Computed values

Calculations on the initial uptake of trihydrido(trimethylamine)aluminium with no inhibitor on pristine Cu(111) against a methylated amorphous SiO2 model of SiOCH bearing 2.8 Si-CH3 and 1.4 OH groups per nm² (precursor partial pressure 10 Pa) with transition-state theory on rev-vdW-DF2//r²SCAN+rVV10 (no better than guessing on published processes) (remark: this method missed its lab check on sticking probabilities; first steps on ideal surfaces, not a film's selectivity; one patch of a glass that a learned potential made; the slab may have a lower form; this approach missed its lab check on selectivity; uptake on Cu(111) may be too high) yield a log10 of the relative uptake rate on Cu(111) versus SiOCH at 150 °C of 2.3, a log10 of the relative uptake rate on Cu(111) versus SiOCH at 250 °C of 2.8 and a log10 of the relative uptake rate on Cu(111) versus SiOCH at 350 °C of 3.1.